When Si₃Ge (P-4m2) doped with boron to 1.9×10²⁰ cm⁻³ (0.521% of the silicon sites) (ordered alloy, q = 0 dopants in a periodic supercell, 4 Si first neighbours, undoped-host r2SCAN lattice parameters, -42m site symmetry, scalar-relativistic) is calculated with r²SCAN (remark: not checked against measurements; another form is close in energy, and other methods may prefer it), the energy of the conduction valley at 0.33 of the way from Γ to Z relative to the band edge (undoped host) is 0.189 eV and the change on doping in the energy of the conduction valley at 0.33 of the way from Γ to Z relative to the band edge is 0.008 eV. We ran TASK on r²SCAN geometries on Si₃Ge (P-4m2) doped with thallium to 3.8×10²⁰ cm⁻³ (3.12% of the germanium sites) (ordered alloy supercell, periodic charge-neutral doping, pristine r2SCAN lattice constants, SOC not included) (remark: not checked against measurements) and found that its energy of the conduction valley at 0.33 of the way from Γ to Z relative to the band edge (undoped host) is 0.254 eV and its change on doping in the energy of the conduction valley at 0.33 of the way from Γ to Z relative to the band edge is 0.010 eV. We ran TASK on r²SCAN geometries on Si3Ge (P-4m2) with Mn on 2.08% of the Si sites (7.5×10²⁰ cm⁻³) (ordered alloy, periodic array of neutral dopants, site beside 2 Si and 2 Ge, at the undoped r2SCAN lattice, site symmetry mm2, no spin-orbit coupling) (remark: not checked against measurements; another form is close in energy, and other methods may prefer it; its carriers are neither clearly free nor bound) and found that its energy of the conduction valley at 0.33 of the way from Γ to Z relative to the band edge (undoped host) is 0.254 eV and its change on doping in the energy of the conduction valley at 0.33 of the way from Γ to Z relative to the band edge is 0.004 eV.